Q: What does r2SCAN+rVV10 give for rhombohedral Bi₃Se₄(0001)/cubic Rh(100), fit 3?
A: The work of separation is 2.63 J/m², the shortest distance across is 2.34 Å and the contact potential is -0.562 eV.

Task: estimate the r2SCAN+rVV10 result for tetragonal KInTe₂(110)/rhombohedral Tl₂O(0001).
Answer: work of separation 0.238 J/m², shortest distance across 3.65 Å and interface dipole -0.627 eV

Task: estimate the a learned potential, on a structure that it relaxed and DFT didn't result for GdPt₂Si₂ in #129 (partner: sapphire(0001), face: (0 0 1)).
Answer: work of adhesion to sapphire(0001) by a learned potential, on a structure that it relaxed and DFT didn't 2.34 J/m²

Q: What does r2SCAN+rVV10 with HSE06 band edges give for orthorhombic TlF(100) deposited on cubic AlP(110)?
A: The valence offset (film less substrate) is -0.0876 eV and the conduction offset (film less substrate) is 1.14 eV.